Computed values

| Crystal | Space group | System | Theory | Tr(κL)/3 at 300 K [W/mK] | κ_lat ⊥ c at 300 K [W/mK] | Phonon thermal conductivity along the c-axis at 300 K [W/mK] | Average lattice thermal conductivity of the isotopically pure crystal at 300 K [W/mK] |
|---|---|---|---|---|---|---|---|
| ordered Mg0.5Zn0.5O | P3m1, no. 156 | 3/3 superlattice | PBEsol | 28.46 | 35.96 | 13.46 | 30.78 |